Formula  System  Functional  Remark  Solution energy (taking up bixbyite Y2O3 and giving off monoclinic HfO2) [eV per Y]
substrate-free Hf$_{0.5}$Zr$_{0.5}$O$_2$ film with a thickness of 6 cation layers, cut parallel to the (111) plane of the polar Pca21 crystal  polar axis c, Hf and Zr in alternate planes, with 1 × (OH⁻ added on the positive face and H⁺ added on the negative face), doped with 2 Y for Hf and 1 O vacancy per 45 Å² cell, dopants in the middle layers  r2SCAN on r2SCAN+rVV10 geometries  not checked against measurements; the doped film is only metastable  0.348